Computed values

Ga3O4 in Fd-3m, -0.8% uniaxial strain parallel to [001]
functional: GFN1-xTB (tight binding)
total energy per atom referenced to zero strain: 0.269 meV/atom
σ_uniaxial (tensile > 0): -0.929 GPa

ordered Sn0.25Ge0.75Se in Pm, -2% uniaxial strain parallel to [100]
functional: rev-vdW-DF2
total energy per atom referenced to zero strain: 0.821 meV/atom
σ_uniaxial (tensile > 0): -0.484 GPa

NaBiTi2O6 (bismuth sodium titanate) in C2/m, +2% (100) biaxial strain, out-of-plane dimension fixed
functional: CHGNet 0.3.0 (machine-learned potential)
total energy per atom referenced to zero strain: 6.137 meV/atom
average in-plane stress (tensile positive): 2.876 GPa

hexagonal Laves phase ZrOs2, -1.2% (0001) biaxial strain
functional: PET-MAD-S 1.6 (machine-learned potential)
total energy per atom referenced to zero strain: 7.256 meV/atom
average in-plane stress (tensile positive): -5.888 GPa

PtInAl in F-43m, +3.6% (001) biaxial strain
functional: PET-OMat-S (machine-learned potential)
total energy per atom referenced to zero strain: 18.84 meV/atom
average in-plane stress (tensile positive): 4.141 GPa

SiCl3 in C2/m, +6.75% shear strain between [010] and [100]
functional: MACE-MPA-0+D3(BJ) (machine-learned potential)
total energy per atom referenced to zero strain: 1.931 meV/atom
shear component of the stress tensor: 0.279 GPa

Hf2CrN3 in P-3m1, +4.5% (0001) biaxial strain, out-of-plane dimension fixed
functional: PET-OMat-S (machine-learned potential)
total energy per atom referenced to zero strain: 71.41 meV/atom
average in-plane stress (tensile positive): 21.93 GPa

cubic CsO4Cl in F-43m, +3.6% (111) biaxial strain
functional: PBE
total energy per atom referenced to zero strain: 1.618 meV/atom
average in-plane stress (tensile positive): 0.459 GPa